[transition-state theory on rev-vdW-DF2 on r2SCAN+rVV10 geometries] a-SiO2 (normal density, bond-switching model), one CO molecule (remark: not checked against measurements; the glass is a bond-switching model; uncertain by an order of magnitude or more; a real film may be far more permeable): log10 of the permeability in mol/(m s Pa) (dilute gas, 25 °C, median over 5 cells) = -29.5, log10 of the permeability in mol/(m s Pa) (dilute gas, 200 °C, median over 5 cells) = -24.4, log10 of the permeability in mol/(m s Pa) (dilute gas, 400 °C, median over 5 cells) = -21.7, log10 of the permeability in mol/(m s Pa) (dilute gas, 900 °C, median over 5 cells) = -18.9
[transition-state theory on PBE0-D3(BJ) on r2SCAN+rVV10 geometries] amorphous SiOC (9 at.% C, no H, modeled as Si42C10O64), one Cl2 molecule (remark: not checked against measurements; the glass is a bond-switching model; for the intact gas, which may also react with the glass; may be too low, as a cell with no path isn't counted; uncertain by an order of magnitude or more; a real film may be far more permeable; in some cells the top is approximate, as no saddle converged): log10 of the permeability in mol/(m s Pa) (dilute gas, 200 °C, median over 4 cells) = -24.5, log10 of the permeability in mol/(m s Pa) (dilute gas, 400 °C, median over 4 cells) = -21.9, log10 of the permeability in mol/(m s Pa) (dilute gas, 900 °C, median over 4 cells) = -19.2
[transition-state theory on r2SCAN+rVV10] low-k organosilicate glass (SiCOH) with a 1:3 CH3:Si ratio (Si30C10O55H30 supercell), one Kr atom, at one supercell's bottleneck, with a closest Kr–H contact of 2.66 Å and its centre 1.07 Å from the nearest atom of the empty host (remark: not checked against measurements; the glass is a bond-switching model; uncertain by an order of magnitude or more; a real film may be far more permeable): log10 of the permeability in mol/(m s Pa) (that cell's, dilute gas, 25 °C) = -22.7, log10 of the permeability in mol/(m s Pa) (that cell's, dilute gas, 200 °C) = -19.4, log10 of the permeability in mol/(m s Pa) (that cell's, dilute gas, 400 °C) = -17.8
[transition-state theory on r2SCAN+rVV10] amorphous SiO2 with one OH group to six Si (modelled as Si36O75H6), one CO2 molecule, at one cell's bottleneck, in a ring of 9 Si and 9 O atoms, centred 1.22 Å from the nearest atom of the undisturbed glass, closest contact C to O 2.44 Å (remark: not checked against measurements; the glass is a bond-switching model; may hold only below about 10^4 Pa; a lower path may be missing; uncertain by an order of magnitude or more; a real film may be far more permeable): log10 of the permeability in mol/(m s Pa) (that cell's, dilute gas, 25 °C) = -36.2
[transition-state theory on r2SCAN+rVV10] non-crystalline Si4O5N2, one Ar atom (remark: not checked against measurements; a learned potential made the glass; uncertain by an order of magnitude or more; a real film may be far more permeable): log10 of the permeability in mol/(m s Pa) (dilute gas, 25 °C, median over 5 cells) = -50.7, log10 of the permeability in mol/(m s Pa) (dilute gas, 200 °C, median over 5 cells) = -37.1, log10 of the permeability in mol/(m s Pa) (dilute gas, 400 °C, median over 5 cells) = -30.2, log10 of the permeability in mol/(m s Pa) (dilute gas, 900 °C, median over 5 cells) = -23.2
[transition-state theory on r2SCAN+rVV10] amorphous SiBCN with 8 at.% H (Si28B24N54C8H10 model), one NH3 molecule, at one cell's bottleneck, in a ring of 6 Si, 3 B, 2 C and 7 N atoms, centred 1.44 Å from the nearest atom of the undisturbed glass, closest contact N to H 1.99 Å (remark: not checked against measurements; the glass is a bond-switching model; for the intact gas, which may also react with the glass; uncertain by an order of magnitude or more; a real film may be far more permeable): log10 of the permeability in mol/(m s Pa) (that cell's, dilute gas, 200 °C) = -23.0, log10 of the permeability in mol/(m s Pa) (that cell's, dilute gas, 400 °C) = -20.8
[transition-state theory on r2SCAN on r2SCAN+rVV10 geometries] FSG (SiOF) with 7 at.% F (modeled as Si36F8O68), one Ne atom (remark: not checked against measurements; the glass is a bond-switching model; uncertain by an order of magnitude or more; a real film may be far more permeable; in some cells the top is approximate, as no saddle converged): log10 of the permeability in mol/(m s Pa) (dilute gas, 25 °C, median over 5 cells) = -18.4, log10 of the permeability in mol/(m s Pa) (dilute gas, 200 °C, median over 5 cells) = -16.6, log10 of the permeability in mol/(m s Pa) (dilute gas, 400 °C, median over 5 cells) = -15.7, log10 of the permeability in mol/(m s Pa) (dilute gas, 900 °C, median over 5 cells) = -14.7
[transition-state theory on r2SCAN+rVV10] hydrogenated a-C containing 36 atom % H (C96H54 supercell), one NH3 molecule, at the bottleneck of one simulation cell, centered 1.77 Å from the nearest atom of the unperturbed glass, shortest guest–host contact H···H 1.65 Å (remark: not checked against measurements; the glass is a bond-switching model; may hold only below about 10^4 Pa; for the intact gas, which may also react with the glass; uncertain by an order of magnitude or more; a real film may be far more permeable): log10 of the permeability in mol/(m s Pa) (that cell's, dilute gas, 25 °C) = -36.4
[transition-state theory on r2SCAN+rVV10] porous organosilicate glass (SiCOH) with two methyl groups to three Si (modelled as Si27C18O45H54), one Ar atom, at one cell's bottleneck, centred 2.81 Å from the nearest atom of the undisturbed glass, closest contact Ar to H 2.88 Å (remark: not checked against measurements; the glass is a bond-switching model; may be far too high, as there is hardly a barrier; the top is approximate, as no saddle converged; uncertain by an order of magnitude or more; a real film may be far more permeable): log10 of the permeability in mol/(m s Pa) (that cell's, dilute gas, 25 °C) = -11.4, log10 of the permeability in mol/(m s Pa) (that cell's, dilute gas, 200 °C) = -12.0, log10 of the permeability in mol/(m s Pa) (that cell's, dilute gas, 400 °C) = -12.3
[transition-state theory on r2SCAN+rVV10] methylated silica glass (SiCOH) with equal numbers of methyl groups and Si atoms (simulation cell Si22C22O33H66), one He atom (remark: not checked against measurements; the glass is a bond-switching model; uncertain by an order of magnitude or more; a real film may be far more permeable; in some cells the top is approximate, as no saddle converged): log10 of the permeability in mol/(m s Pa) (dilute gas, 25 °C, median over 5 cells) = -16.4, log10 of the permeability in mol/(m s Pa) (dilute gas, 200 °C, median over 5 cells) = -15.1, log10 of the permeability in mol/(m s Pa) (dilute gas, 400 °C, median over 5 cells) = -14.4
[transition-state theory on PBE0-D3(BJ) on r2SCAN+rVV10 geometries] hydrogenated amorphous silicon carbide (a-SiC:H, 42 at.% H, Si40C44H60 cell), one triplet O2 molecule (remark: not checked against measurements; the glass is a bond-switching model; the search can miss sites where the gas takes an electron or reacts; uncertain by an order of magnitude or more; a real film may be far more permeable; in some cells the gas is partly an ion, which semilocal DFT favours, or another electronic state may be lower): log10 of the permeability in mol/(m s Pa) (dilute gas, 25 °C, median over 5 cells) = -44.4, log10 of the permeability in mol/(m s Pa) (dilute gas, 200 °C, median over 5 cells) = -33.7, log10 of the permeability in mol/(m s Pa) (dilute gas, 400 °C, median over 5 cells) = -28.1
[transition-state theory on r2SCAN+rVV10] OSG (SiCOH) with a Si-CH2-Si to Si-O-Si ratio of 1:3 (Si32C16O48H32 cell), one CO2 molecule, bottleneck of a single cell, ring of 8 Si + 2 C + 6 O, center 1.58 Å from nearest unperturbed host atom, min. contact O–H 2.32 Å (remark: not checked against measurements; the glass is a bond-switching model; may hold only below about 10^4 Pa; uncertain by an order of magnitude or more; a real film may be far more permeable): log10 of the permeability in mol/(m s Pa) (that cell's, dilute gas, 25 °C) = -21.9
[transition-state theory on r2SCAN+rVV10] hydrogenated amorphous silicon carbonitride (SiCN:H) with 21% H (modelled as Si46N32C26H28), one Ar atom, at one cell's bottleneck, in a ring of 6 Si, 3 C and 3 N atoms, centred 0.64 Å from the nearest atom of the undisturbed glass, closest contact Ar to H 2.30 Å (remark: not checked against measurements; the glass is a bond-switching model; bonds of the glass change; uncertain by an order of magnitude or more; a real film may be far more permeable): log10 of the permeability in mol/(m s Pa) (that cell's, dilute gas, 25 °C) = -87.9, log10 of the permeability in mol/(m s Pa) (that cell's, dilute gas, 200 °C) = -60.8, log10 of the permeability in mol/(m s Pa) (that cell's, dilute gas, 400 °C) = -47.0
[transition-state theory on r2SCAN+rVV10] amorphous SiOCN with 11 at.% H (Si40O40N18C10H14 model), one H2 molecule, at one cell's bottleneck, in a ring of 8 Si, 1 C, 2 N and 5 O atoms, centred 2.15 Å from the nearest atom of the undisturbed glass, closest contact H to H 2.09 Å (remark: not checked against measurements; the glass is a bond-switching model; the top is approximate, as no saddle converged; uncertain by an order of magnitude or more; a real film may be far more permeable): log10 of the permeability in mol/(m s Pa) (that cell's, dilute gas, 25 °C) = -14.9, log10 of the permeability in mol/(m s Pa) (that cell's, dilute gas, 200 °C) = -14.1, log10 of the permeability in mol/(m s Pa) (that cell's, dilute gas, 400 °C) = -13.6
[transition-state theory on r2SCAN+rVV10] amorphous ZrO2, one Ar atom, at one cell's bottleneck, in a ring of 5 Zr and 5 O atoms, centred 1.39 Å from the nearest atom of the undisturbed glass, closest contact Ar to O 2.55 Å (remark: not checked against measurements; a learned potential made the glass; bonds of the glass change; a lower path may be missing; uncertain by an order of magnitude or more; a real film may be far more permeable): log10 of the permeability in mol/(m s Pa) (that cell's, dilute gas, 25 °C) = -107.4, log10 of the permeability in mol/(m s Pa) (that cell's, dilute gas, 200 °C) = -73.0, log10 of the permeability in mol/(m s Pa) (that cell's, dilute gas, 400 °C) = -55.5
[transition-state theory on PBE0-D3(BJ) on r2SCAN+rVV10 geometries] hydrogenated amorphous silicon nitride (SiN:H) with 20% H (modelled as Si44N62H26), one H2O molecule (remark: not checked against measurements; the glass is a bond-switching model; may hold only below about 10^1 Pa; for the intact gas, which may also react with the glass; may be too low, as a cell with no path isn't counted; uncertain by an order of magnitude or more; a real film may be far more permeable; in some cells the gas reacts beyond the saddle): log10 of the permeability in mol/(m s Pa) (dilute gas, 25 °C, median over 4 cells) = -38.5
[transition-state theory on PBE0-D3(BJ) on r2SCAN+rVV10 geometries] hydrogenated amorphous silicon carbonitride (SiCN:H) with 39% H (modelled as Si36N22C28H54), one CO molecule (remark: not checked against measurements; the glass is a bond-switching model; for the intact gas, which may also react with the glass; uncertain by an order of magnitude or more; a real film may be far more permeable; in some cells the gas only turns or shifts at the saddle): log10 of the permeability in mol/(m s Pa) (dilute gas, 25 °C, median over 5 cells) = -21.1, log10 of the permeability in mol/(m s Pa) (dilute gas, 200 °C, median over 5 cells) = -18.9, log10 of the permeability in mol/(m s Pa) (dilute gas, 400 °C, median over 5 cells) = -17.7